wurtzite AlN co-doped with Mg (16.7% of cation sites) and Zr (16.7% of cation sites), (0001) film at -3% biaxial strain, one quasi-random Al32Mg8Zr8N48 cell, single domain by r²SCAN (remark: not checked against measurements) -> elastic stiffness C11 333 GPa, elastic stiffness C12 160 GPa, elastic stiffness C13 121 GPa, elastic stiffness C33 309 GPa, elastic stiffness C44 78 GPa
reaction [In(NH₂OH)(H₂O)₅]³⁺ ⇌ [In(NH₂OH)(OH)(H₂O)₄]²⁺ + H⁺ in aqueous solution, ligand, in any protonation state: hydroxylamine by ωB97M-V/SMD//B3LYP-D4 with 12 explicit outer waters plus a DLPNO-CCSD(T) correction found without them (remark: the same calculation in ωB97M-V/SMD missed its lab check; the method's mean absolute error on like measurements is 1.9 log units) -> dissociation constant (pKa, 25 °C) 2.2
H2S adsorbed on Ir(111), with a quarter layer of O in fcc hollows (2×2), coverage 0.98 per nm², intact by RPBE -> shortest S(adsorbate)-Ir(surface) bond length 2.37 Å
hafnon (HfSiO₄), silicon-site vacancy (V_Si), charge +1, spin 3/2, about Cs symmetry, nucleus: O with 1 O at 1.31 Å and 2 Hf at 2.15 to 2.79 Å, 5.59 Å from the atom with the most spin by HSE (remark: this charge is never the stable one; a lower, rearranged state exists; the state is in doubt; the ground state is unsure) -> p-projected spin magnetization within the atom's PAW sphere 0.387 electrons
reaction CH3NH* → CH3N* + H* on ε-TaN(10-11) by non-spin-polarized r2SCAN+rVV10//rev-vdW-DF2 in VASP (remark: the same calculation in rev-vdW-DF2 missed its lab check; these minima needn't be the lowest) -> Ea,fwd (from the adjacent pre-TS minimum) 0.720 eV, reverse Ea from the product-side minimum next to the TS 0.767 eV
reactant complex of the gas-phase oxidative addition Ru(PhEt) + CH3CH2I → Ru(C2H5)(PhEt)I, triplet; PhEt: ethylbenzene by r2SCAN-D4//ωB97X-D3(BJ) (ωB97X-V for some structures) (remark: not checked against measurements) -> ΔH(298 K) relative to separated reactants -109.1 kJ/mol
aluminum oxide (Al₂O₃) (R3̄c), corundum-type structure, in uniaxial strain normal to (0001), lateral lattice held by r²SCAN (remark: past the first instability in r2SCAN) -> lowest phonon frequency at 15% tensile strain (small-supercell wavevectors, translational modes excluded, negative if imaginary) 2.51 THz, lowest phonon frequency at 18% tensile strain (small-supercell wavevectors, translational modes excluded, negative if imaginary) -3.75 THz
6-cation-layer free-standing (0001) slab of hexagonal wurtzite AlN (P63mc), 2×2 cell, with 3 × (F⁻ added on the positive face and H⁺ added on the negative face) per 33 Å² cell by PBEsol on r2SCAN+rVV10 geometries (remark: not checked against measurements) -> surface energy γ (mean of both faces, relative to the crystal and free HF at 0 K) -0.03 J/m2, total energy referenced to the bulk P63mc wurtzite crystal and isolated HF molecules (T = 0 K) -4.7 meV per cation, total-energy change per pair of compensating surface charges, relative to the bare film, with HF consumed (negative if favored) -5.046 eV
substitutional Si on Al sites at the Σ3 (111)[11̄0] STGB in CsCl-structured NiAl, 1.76 solute atoms per nm² by RPBE (remark: not checked against measurements) -> lowest segregation energy relative to the same kind of site in bulk NiAl (negative if bound) -0.16 eV
(2×2)-O/Ru(0001) (0.25 ML, hcp hollow), C atom (bonded to 3 H and N; 1.9 Å above the adsorbate-free surface's top heavy atom; one of 7 alike) of intact adsorbed Sn(NMe2)4, coverage 0.99 per nm² by RPBE ΔSCF on r2SCAN+rVV10 geometries (remark: its lab check passed, but had no case like this; at best metastable, as a reacted form is lower; a bond of the surface opens) -> BE(C 1s) relative to the Fermi edge with single-line experimental calibration 284.44 eV
surface reaction SiH₂CH₃_ads → CH₃_ads + SiH₂_ads over W(110) by RPBE//rev-vdW-DF2 (remark: not checked against measurements) -> energy of reaction with all species adsorbed separately 0.25 eV
4H-SiC(0001), with one OH on each top Si atom, recoil ejection of OH from the surface, kick along the outward normal to the group OH as a whole, which has 1 O-Si bond to the surface and whose O lies 0.41 Å below the highest atom, 0.98 nm² cell at 0 K by HSE06 on r2SCAN geometries (remark: not checked against measurements) -> unrelaxed binding energy of OH (cost of removal as a neutral unit, all atoms fixed) 5.68 eV
non-crystalline TiO₂ with 4.1 surface OH groups per square nanometer, reaction O-H* + HfCpCl3 → O-HfCl3* + CpH (HfCpCl3 = trichloro(cyclopentadienyl)hafnium), 1.46 nm² cell by ωB97M-V//r2SCAN+rVV10 (remark: r2SCAN+rVV10 missed its lab check on barriers; one patch of a glass that a learned potential made) -> activation barrier from the adsorbed state 1.50 eV, ΔETS (vs. separated reactants) -0.44 eV
(111)-oriented silicon in which every top surface atom carries one H atom, etch step (*Si)3Si• + CHF3(g) → (*Si)3SiF + CHF2(g) (the dangling bond taking F from CHF3), 1.15 nm² cell by rev-vdW-DF2//r2SCAN+rVV10 (remark: not checked against measurements) -> reactant adsorption energy (negative if bound) -0.13 eV, energy of the separated products relative to the separated reactants -0.29 eV, final-state energy relative to the separated reactants (products still adsorbed) -0.43 eV, desorption energy E_des of the volatile product 0.14 eV
Ge (Fd-3m), recoiling Ge atom, bonded to 4 Ge, 144-atom cell at 0 K, kicked about 3° off [100], 52° from pointing at a bonded neighbour, on a line that passes 1.9 Å from the Ge atom 1.5 Å ahead, one trajectory after a recoil of 17.2 eV by r2SCAN molecular dynamics -> distance between the recoiling atom and its original site 663.73 fs into the recoil 5.55 Å
gaseous GaH3(PMe3)⁺, doublet, in loosely held pieces, cation of: trihydrido(trimethylphosphine)gallium by ωB97X-D3(BJ) -> ZPE 3.667 eV
Si(OH) + Cl channel of gas-phase SiCl(OH) dissociation by r2SCAN-D4//ωB97X-D3(BJ) (remark: not checked against measurements) -> ΔE_diss(0 K) 4.62 eV
Rh(354) slab (Fm3̄m), unreconstructed, vicinal to (111) by GGA-PBEsol (remark: not checked against measurements) -> workfunction 5.01 eV; vs lab value: Rh (Fm-3m): work function 4.65 eV
methylated amorphous SiO2 (a model of SiOCH), with 2.8 Si-CH3 and 1.4 OH per nm², (dimethylamino)dimethyl(3,3,3-trifluoropropyl)silane adsorbed, 1.45 nm² cell by r2SCAN+rVV10 (remark: not checked against measurements; one patch of a glass that a learned potential made; the slab may have a lower form) -> ΔE_ads for the molecularly adsorbed state (negative = stable) -0.93 eV
ionizing collision of an electron with a free FSO₃H molecule producing OSFO₂ + H⁺ + 2e, parent molecule: fluorosulfonic acid by r2SCAN-D4//ωB97X-D3(BJ) (remark: not checked against measurements) -> thermochemical threshold at 0 K 17.86 eV
Sc+Ta co-substituted ZrO₂ with the tetragonal P42/nmc structure (cation-site fractions: 6.25% Sc, 6.25% Ta), stress-free, one quasi-random Zr28Sc2Ta2O64 cell by HSE (remark: not checked against measurements) -> tr(ε∞)/3 4.73
amorphous multicomponent oxide with In, Ga and Zn cations in a mole ratio of 2:1:2, O atom (bonded to 3 In and 1 Ga; 3.62 Å from the defect) at interstitial H (charge -1; as a hydroxyl; nearest metals In at 2.6 Å, Zn at 2.7 Å, In at 2.7 Å, In at 2.7 Å and In at 2.8 Å) by r²SCAN (remark: such values missed their lab check; a learned potential made the glass; it may ionize in a larger cell; metals trap two of the electrons, and in HSE06 such forms are almost never as stable as charge +1; includes a lasting rearrangement of the glass) -> C_Q(¹⁷O) 4.84 MHz, asymmetry parameter η of the electric field gradient tensor 0.23
gaseous Si(OMe)2⁺, doublet, cation of: dimethoxosilicon by ωB97X-D3(BJ) -> Hirshfeld charge on Si 0.81 e, Hirshfeld partial charge of each methoxide ligand 0.10 e, spin population (Hirshfeld) of the silicon atom 0.71, Hirshfeld spin on each OCH3 ligand 0.14
wurtzite AlN with Sc on 8.33% of the cation sites, (0001) film at -1% biaxial strain, one quasi-random Al44Sc4N48 cell, single domain by DFT-LDA (remark: not checked against measurements) -> d33,eff of a clamped film along the film normal 4.82 pm/V
transition state for formation of Mo(SiH₃)F₅ and SiH₃F from MoF₆ and Si₂H₆ by homogeneous vapor-phase silylation, singlet path by ωB97X-D3(BJ) -> breaking Mo–F bond length 1.96 Å, Mo–F Mayer BO (bond being broken) 0.62, scissile Si–Si bond length 2.51 Å, MBO of the breaking Si–Si bond 0.57, forming Mo–Si bond length 2.99 Å, Mayer bond index for the forming Mo-Si bond 0.44
wurtzite ZnO (P63mc), Mg on Zn's site next to a vacancy of Zn, charge -1, spin 1/2, about Cs symmetry, nucleus: Zn with 4 O at 1.96 to 1.99 Å, 4.81 Å from the atom with the most spin, mean of 2 alike by HSE (remark: the sign means little, as η is near 1) -> CQ(⁶⁷Zn) -3.46 MHz, ηQ 1
low-density a-InGaZnO₄ (ρ = 4.75 g/cm³), In atom (bonded to 5 O at 2.08 to 2.23 Å), defect-free, quenched sample 5 by HSE06 on r2SCAN geometries (remark: such values missed their lab check, which had only other elements; a learned potential made the glass) -> C_Q(¹¹⁵In) 349 MHz
gaseous TiCpF⁺, doublet, cation of: (cyclopentadienyl)fluorotitanium by ωB97X-D3(BJ) -> shortest centre–ligand Ti–C bond distance 2.264 Å, longest center-to-ligand Ti–C distance 2.325 Å, Ti–F distance 1.756 Å, ∠Cp–Ti–F 178 degrees
H-free amorphous silicon oxycarbide with 9 at.% C (Si₄₂C₁₀O₆₄ model), reaction Si-O + H2O → Si-OH + H-O of one molecule with one Si-O bond, mean over 3 typical bonds by rev-vdW-DF2 on r2SCAN+rVV10 geometries (remark: barely checked against measurements; the glass is a bond-switching model; probably about 0.2 eV too low, to judge by coupled cluster on molecules; at some sites the attacked bond doesn't fully break; at some sites it includes the molecule's move from another atom, where it may react more easily) -> Ea (from the molecule's lowest state next to the bond) 1.47 eV
greenockite (CdS), molybdenum at the cadmium position (Mo_Cd) by HSE -> d_min(Mo–S), q = +2 2.30 Å, off-center displacement of Mo (charge state +2) 0.02 Å, d_min(Mo–S), q = 0 2.44 Å, off-center displacement of Mo (charge state 0) 0.04 Å
gas-phase reaction VMe4 + H2O → VMe3(OH) + CH4 by PBE0-D3(BJ) (remark: not checked against measurements; the barrier from the reactants' complex may be much higher) -> enthalpy of activation at 298 K (one step, relative to separated reactants) 22.0 kJ/mol, entropy change from separated reactants to the transition state of one step (298 K, 1 bar) -156 J/(mol K)
reaction Mo(cyclo[CCHCHCHCHCH])* → Mo* + cyclo[CCHCHCHCHCH]* on Si-terminated hexagonal MoSi2(10-11) by rev-vdW-DF2 (remark: this method missed its lab check; the saddle has no imaginary mode on a rigid slab) -> activation energy from the adsorbed reactant 1.83 eV